{"formula": "gaseous MnCpF", "case": "name: (cyclopentadienyl)fluoromanganese", "xc": "PBE0-D3(BJ)//ωB97X-D3(BJ)", "remark": "not checked against measurements; a ground state's spin is unsure; the ion may have a lower form", "adiabatic electron affinity (AEA) [eV]": 0.27, "anion vertical detachment energy [eV]": 1.42}
{"formula": "gaseous IrOBr", "case": "name: bromooxoiridium", "xc": "PBE0-D3(BJ)//ωB97X-D3(BJ)", "remark": "not checked against measurements; a ground state's spin is unsure", "adiabatic electron affinity (AEA) [eV]": 2.68, "anion vertical detachment energy [eV]": 2.77}
{"formula": "gaseous Zr(vinyl)Cl2", "case": "name: dichloro(vinyl)zirconium", "xc": "ωB97M-V//ωB97X-D3(BJ)", "remark": "not checked against measurements", "adiabatic electron affinity (rearranged anion) [eV]": 2.31}
{"formula": "gaseous HfF3(C2H4)", "case": "name: (ethylene)trifluorohafnium", "xc": "ωB97M-V//ωB97X-D3(BJ)", "remark": "not checked against measurements", "adiabatic electron affinity (AEA) [eV]": 1.91}
{"formula": "gaseous iBu", "case": "name: isobutyl radical", "xc": "ωB97M-V//ωB97X-D3(BJ)", "adiabatic electron affinity (AEA) [eV]": 0.07}
{"formula": "gaseous NiH", "case": "name: nickel monohydride", "xc": "ωB97M-V//ωB97X-D3(BJ)", "remark": "not checked against measurements; a ground state's spin is unsure", "adiabatic electron affinity (AEA) [eV]": 0.34, "anion vertical detachment energy [eV]": 0.41}
{"formula": "gaseous TaO(OH)3", "case": "name: trihydroxooxotantalum", "xc": "r2SCAN-D4//ωB97X-D3(BJ)", "remark": "not checked against measurements; the ion is at best metastable", "adiabatic electron affinity (AEA) [eV]": -0.23, "anion vertical detachment energy [eV]": 1.21}
{"formula": "gaseous SnMe2(NH2)2", "case": "name: diamidodimethyltin", "xc": "r2SCAN-D4//ωB97X-D3(BJ)", "remark": "not checked against measurements; the ion is at best metastable", "adiabatic electron affinity (AEA) [eV]": -0.15, "anion vertical detachment energy [eV]": 0.84}